Calculated properties

compound & space group & method & hole conductivity effective mass (directional harmonic mean) [m_e] \\
\hline
ordered W$_{0.5}$Mo$_{0.5}$SSe & No. 26 & r²SCAN+rVV10 & 0.844 \\